First-principles data

rev-vdW-DF2//r2SCAN+rVV10 run on clean Si(001)-2×1, strained by +1.5% in its plane, reaction SiHCl3(g) → SiHCl2* + Cl* (dissociative adsorption; the two halves go to the two atoms of one dimer) at whichever two nearby dimer atoms give the lowest path (bare Si and bare Si), 2.44 nm² cell (remark: not checked against measurements) finished: pre-reaction adsorption energy, negative when bound = -0.39 eV, reaction energy from separated reactants to product = -2.32 eV
HSE06-D3(BJ)//r2SCAN+rVV10 run on α-cristobalite SiO2(101) with 4.9 F per nm², ligand transfer F* + SOCl2 → Cl* + SOFCl, which hands Cl to a top Si atom (originally bonded to 3 O and 1 F), 1.63 nm² cell (remark: not checked against measurements) finished: binding energy of the reactant on the surface before reaction (negative if bound) = -0.37 eV, reaction energy from the separated reactants to the separated products = 0.40 eV, reaction energy to the adsorbed products, referenced to the separated reactants, excluding desorption = 0.20 eV, energy to desorb the gaseous product = 0.20 eV
rev-vdW-DF2//r2SCAN+rVV10 run on otherwise H-saturated Si(001)(2×1), reaction SiH3Cl(g) → SiH3* + Cl* (dissociative adsorption) at neighbouring atoms of two dimers in one row (bare Ge and bare Ge), lateral cell area of 2.36 nm² (remark: not checked against measurements) finished: pre-reaction adsorption energy, negative when bound = -0.53 eV, reaction energy from separated reactants to product = -1.84 eV